Calculated properties

RaMn2N2 (space group Pnma, #62) by r2SCAN meta-GGA → enthalpy of formation -0.59 eV atom⁻¹
MnAu2Sn3 (space group P-4m2) by r2SCAN meta-GGA → enthalpy of formation -0.12 eV atom⁻¹
LuCo (space group P63/mmc, #194) by r2SCAN meta-GGA → enthalpy of formation -0.12 eV atom⁻¹
Mn2VS3 (space group Pbcm, #57) by r²SCAN+rVV10 → enthalpy of formation -1.18 eV atom⁻¹
MgMn4Ge3 (space group P63/mmc, #194) by r2SCAN meta-GGA → enthalpy of formation -0.16 eV atom⁻¹
MnTc3O8 (space group Cm, #8), treated as non-magnetic by r2SCAN meta-GGA → enthalpy of formation -1.61 eV atom⁻¹
VAuSb (space group P4/nmm, #129) by r²SCAN+rVV10 → enthalpy of formation -0.19 eV atom⁻¹
Cu2ZnGe2 (space group I41/amd, #141) by r2SCAN meta-GGA → enthalpy of formation 0.18 eV atom⁻¹
Ti3Mo2C3N2 (space group P63/mmc, #194) by r2SCAN meta-GGA → enthalpy of formation -1.07 eV atom⁻¹
HfP2Se7 (space group C2/c) by r²SCAN+rVV10 → enthalpy of formation -0.49 eV atom⁻¹
sodium nickel phosphate (space group Fdd2, #43) by r²SCAN+U → enthalpy of formation -2.15 eV atom⁻¹
Cu2Hg2SnSe5 (space group C2) by r²SCAN+rVV10 → enthalpy of formation -0.29 eV atom⁻¹
Bi2CrS4 (space group Pnma) by r²SCAN+rVV10 → enthalpy of formation -0.60 eV atom⁻¹
TiAsO3 (space group Fmm2, #42) by r²SCAN+U+rVV10 → enthalpy of formation -2.28 eV atom⁻¹
Sc3N (space group C2/m, #12) by r2SCAN meta-GGA → enthalpy of formation -1.02 eV atom⁻¹
Hf3BN5 (space group P3, #143) by r2SCAN meta-GGA → enthalpy of formation -1.57 eV atom⁻¹